{"formula": "intermediate of the gas-phase ligand exchange Ni(EtCp)2 + AlCl3 → Ni(EtCp)Cl + Al(EtCp)Cl2", "case": "triplet state, old and new bonds both present", "xc": "PW6B95-D3(BJ)//ωB97X-D3(BJ)", "remark": "not checked against measurements", "enthalpy at 298 K relative to the separated reactants [kJ/mol]": -67.1}
{"formula": "the reactant complex of the gas-phase abstraction Ir(Me-amd)(CO)2 + H → Ir(CH3NC(CH3)NCH2)(CO)2 + H2", "case": "doublet; Me-amd: N,N'-dimethylacetamidinate", "xc": "PW6B95-D3(BJ)//ωB97X-D3(BJ)", "remark": "not checked against measurements", "enthalpy at 298 K relative to the separated reactants [kJ/mol]": -132.2}
{"formula": "reactant complex (RC) for the ligand-exchange reaction WHBr4 + AlH3 → WH2Br3 + AlH2Br in the gas phase", "case": "doublet state", "xc": "PW6B95-D3(BJ)//ωB97X-D3(BJ)", "remark": "not checked against measurements; strong spin-orbit coupling is left out", "enthalpy at 298 K relative to the separated reactants [kJ/mol]": -118.2}
{"formula": "reactant complex of the gas-phase ligand exchange Rh(Me-amd)(CO)2 + Zn(C2H5)2 → Rh(C2H5)(CO)2 + Zn(Me-amd)(C2H5)", "case": "singlet; Me-amd: N,N'-dimethylacetamidinate", "xc": "ωB97M-V//ωB97X-D3(BJ)", "remark": "not checked against measurements", "enthalpy at 298 K relative to the separated reactants [kJ/mol]": -48.3}